Calculated properties

With PET-OMat-S+D3(BJ) (machine-learned potential), we obtain for beta-trigermanium tetranitride a mean atomic volume of 12.5 Å³/atom.

Calculations on ordered Ge₀.₅Si₀.₅O₂ (space group I4̄, no. 82) (-1% [100] uniaxial strain) with GGA-PBE yield an electron effective mass m* of 0.56 m₀.

With PBE+D4, we obtain for GaBNP (space group P3m1, no. 156) (remark: without LO-TO splitting) a highest phonon wavenumber at q = 0 (without LO–TO splitting) of 879 cm^-1.

Calculations on Cu₂MoTi (space group P4mm, no. 99) with r²SCAN (remark: doubtful: it includes the strain energy of another functional's geometry) yield a formation energy per atom of 0.12 eV per atom.

Calculations on magnesium metastannate (MgSnO₃) (space group P4mm, no. 99) (lattice parameters set to MgGeO₃ values) with PBE+D3(BJ) (remark: doubtful) yield a hole effective mass m_h* harmonically averaged over directions of 1.152 m₀.

With r²SCAN, we obtain for skutterudite iridium triantimonide (uniaxial strain ∥ [111]: +1.6%, transverse dimensions constant) an average distance from each atom to its closest neighbor of 2.645 Å, a minimum first-shell distance around Ir of 2.644 Å and a largest Ir–ligand distance in the first coordination shell of 2.658 Å.

Calculations on Sn₄Cu₃Ag₇Pd₂ (space group Pm, no. 6) (-3.6% [001] uniaxial strain) with SCAN yield a calculated bandgap energy of 0.00 eV.

Calculations on ordered AlP₀.₂₅As₀.₇₅ (space group R3m, no. 160) with GGA-PBE yield a lowest zone-center optical phonon frequency (negative if imaginary) of 60.98 cm^-1.